First-principles data

Q: What does r²SCAN give for CdReF₆ (P4/m, #83)?
A: The volume is 17.3 Å³/atom.